{"formula": "Cu1 Ga1 Mg6 O8", "sg": "P4/mmm", "case": "neutral Ga on the Mg site (site 2 of 3), 32-atom cell", "xc": "PBEsol", "density of states within about 0.4 eV of the Fermi level [states/eV per atom]": 0.079}
{"formula": "Se5 Y6 Zn1", "sg": "C2/m", "xc": "LDA", "density of states within about 0.4 eV of the Fermi level [states/eV per atom]": 0.400}
{"formula": "Ir2 Nb1 Ru1", "sg": "P4/mmm", "case": "Ag on the Ir site, 1 in 16", "xc": "PBEsol", "density of states within about 0.4 eV of the Fermi level [states/eV per atom]": 0.681}
{"formula": "Se7 Sn5", "sg": "C2/m", "xc": "LDA", "remark": "doubtful", "density of states within about 0.4 eV of the Fermi level [states/eV per atom]": 0.304}
{"formula": "ordered ScTe0.5Se0.5", "sg": "P-6m2", "case": "neutral C in an interstitial position, 48-atom cell", "xc": "HSE06", "density of states within about 0.4 eV of the Fermi level [states/eV per atom]": 0.458}
{"formula": "pašavaite (Pd3Pb2Te2)", "xc": "AM05", "density of states within about 0.4 eV of the Fermi level [states/eV per atom]": 0.334}
{"formula": "ordered Ga1.5Al0.5NAs", "sg": "P3m1", "case": "Si on the As site (next to 1 Al and 3 Ga), 1 in 8", "xc": "PBEsol", "density of states within about 0.4 eV of the Fermi level [states/eV per atom]": 0.154}
{"formula": "B1 zirconium mononitride", "case": "Rh on the Zr site, 1 in 16", "xc": "PBEsol", "density of states within about 0.4 eV of the Fermi level [states/eV per atom]": 0.313}
{"formula": "Ir1 Y1 Zn1", "sg": "Cmcm", "xc": "vdW-DF-cx", "density of states within about 0.4 eV of the Fermi level [states/eV per atom]": 0.485}
{"formula": "Co2 Cu3 Ni1", "sg": "P3m1", "case": "Fe on the Cu site (site 1 of 6), 16.7% Fe", "xc": "r2SCAN", "density of states within about 0.4 eV of the Fermi level [states/eV per atom]": 0.746, "largest spin moment on one atom [μB]": 2.847}
{"formula": "Al1 Fe3 Y2", "sg": "P63/mmc", "case": "neutral missing Al atom, 36-atom cell", "xc": "HSE06", "remark": "doubtful: the cells may be in different spin or electronic states, so their differences needn't come from the stated change", "density of states within about 0.4 eV of the Fermi level [states/eV per atom]": 0.590, "spin polarisation near the Fermi level [%]": -29.31, "net spin moment of the cell [μB]": 39.11, "largest spin moment on one atom [μB]": 2.852}
{"formula": "Ga5 Pd1 Sc3", "sg": "P-62m", "case": "Pb on the Ga site (12-fold site), 10% Pb", "xc": "PBEsol", "density of states within about 0.4 eV of the Fermi level [states/eV per atom]": 0.357}
{"formula": "paramontroseite vanadium dioxide", "sg": "Pnma", "case": "Mg on the vanadium site, 1 in 8", "xc": "r2SCAN", "density of states within about 0.4 eV of the Fermi level [states/eV per atom]": 0.271, "spin polarisation near the Fermi level [%]": 84.17, "net spin moment of the cell [μB]": 5, "largest spin moment on one atom [μB]": 1.148}
{"formula": "VTa2NbC4", "sg": "R-3m", "case": "Mo substituting for Nb, 1 in 4", "xc": "r2SCAN+rVV10", "density of states within about 0.4 eV of the Fermi level [states/eV per atom]": 0.367}
{"formula": "Ag8As", "sg": "I4/mmm", "xc": "TM", "density of states within about 0.4 eV of the Fermi level [states/eV per atom]": 0.301}
{"formula": "Al3 Cu1 Ni1 Pt1", "sg": "P3m1", "xc": "MS-PBEl", "density of states within about 0.4 eV of the Fermi level [states/eV per atom]": 0.267}